According to r2SCAN, Ga₃PAs₂ [I4̄m2] has a volume of 21.9 Å³ per atom. According to PBE, cesium silver bismuth chloride [P4/mmm] (at p = 6 GPa) has a unit cell dimension a of 5.206 angstrom, a unit-cell parameter c of 10.41 angstrom, a calculated density of 4.681 g/cm3, a mean nearest-neighbour distance of 2.767 angstrom and a mean Bi-site bond distance (CN = 6) of 2.605 angstrom.